crystal, case, theory, remark, "log10 of the defect's diffusivity in cm²/s (at 100 °C, Fermi level at the conduction band minimum, with trapping at charge 0)", "log10 of the defect's diffusivity in cm²/s (at 200 °C, Fermi level at the conduction band minimum, with trapping at charge 0)", "log10 of the defect's diffusivity in cm²/s (at 300 °C, Fermi level at the conduction band minimum, with trapping at charge 0)", "log10 of the defect's diffusivity in cm²/s (at 400 °C, Fermi level at the conduction band minimum, with trapping at charge 0)"
oxygen vacancy (V_O) in a-InGaZnO4, "structure 7, 168 atoms per cell", HISS + transition-state theory with r2SCAN prefactors, a learned potential made the glass; not checked against measurements; corrected for the glass's own relaxation, -25.0, -19.9, -16.6, -14.2